First-principles data

Crystal  Space group  System  Theory  Remark  Result
HfZrW2Ge2  I4mm, no. 107  -  MS0  -  mean density of states in a window of roughly ±0.2 eV centred on EF 0.469 states/eV per atom
ordered AlP0.8As0.2  I-4m2, no. 119  -3.6% uniaxial strain along [100]  DFT (PBEsol)  -  computed minimum direct band gap 1.238 eV
SrHg2In2  I4/mmm, no. 139  on the lattice of SrHg2Al2  DFT (r2SCAN)  without LO-TO splitting  top zone-centre optical mode 174 cm^-1
BeZnSe2  P3m1, no. 156  -4.5% uniaxial strain along [0001], other dimensions held  HSE06+BSE  -  n_BSE(589 nm) 2.699
Sc2ZnSnO6  R3, no. 146  -2% uniaxial strain along [0001]  DFT (r2SCAN)  without LO-TO splitting  top zone-centre optical mode 654 cm^-1
TiRuAuPt  Pmmm, no. 47  on the lattice of TiRuIrPt  DFT (PBEsol)  -  electrical resistivity at 300 K 20.3 μΩ cm
Pt3Si2  P-3m1, no. 164  -  MS-PBEl  -  mean atomic volume 15.7 Å3/atom
HfGeO4 (hafnium germanate)  Cmmm, no. 65  +1% biaxial strain in the (001) plane  DFT (PBEsol)  -  ΔE vs. the undeformed cell 2.423 meV per atom; average in-plane stress (tensile positive) 3.808 GPa
GeNb3C3Sn  Amm2, no. 38  -  DFT (PBEsol)  -  computed bandgap energy 0.00 eV
RbLuO2  P63/mmc, no. 194  -  MACE-MPA-0 (machine-learned potential)  -  shear modulus (VRH average) 50.73 GPa; Young's modulus E in the Hill approximation 126.5 GPa; elastic constant C11 182.8 GPa; elastic constant C12 54.77 GPa; elastic constant C13 28.80 GPa; elastic constant C33 164.1 GPa
RhIr4Al5  P4/mmm, no. 123  -  PET-OMat-S (machine-learned potential)  -  bulk modulus 220 GPa
IrCu8  I4/mmm  -  r²SCAN+rVV10  -  mean atomic volume 11.7 Å3/atom
SrSn2Te3  P-3m1, no. 164  -  PET-OMat-S (machine-learned potential)  -  elastic constant C44 34.56 GPa; Poisson's ratio (Voigt–Reuss–Hill average) 0.249; vL (polycrystal) 3.418 km/s; aggregate shear-wave velocity VS 1.975 km/s; Debye temperature from elastic wave velocities 199.7 K
Ti2VAlC2  P3m1, no. 156  on the lattice of Ti2NbAlC2  hybrid DFT (HSE06)  -  computed bandgap energy 0.00 eV
ZrNiZnAl  P-3m1, no. 164  -  PBEsol+DMFT  -  computed bandgap energy 0.00 eV
Au3PSe4  Pmn21, no. 31  -  DFT (r2SCAN)  -  computed bandgap energy 0.50 eV